Calculated properties

formula & space group & system & theory & ²⁷Al nuclear quadrupole coupling constant (NQCC) [MHz] & Voronoi atomic spin population ρ [electrons] \\
\hline
wurtzite AlN & - & missing aluminum atom, charge -2, spin 1/2, about Cs symmetry, nucleus: Al with 4 N at 1.80 to 1.93 Å, 4.98 Å from the atom with the most spin, mean of 2 alike & PBEsol on HSE06 geometries & -9.25 & 0.003 \\
α-Al2O3 & R-3c & Fe on Al's site, charge -1, spin 2, about C1 symmetry, nucleus: Al with 6 O at 1.86 to 1.98 Å, 3.43 Å from the atom with the most spin & PBEsol on HSE06 geometries & -4.10 & 0.004 \\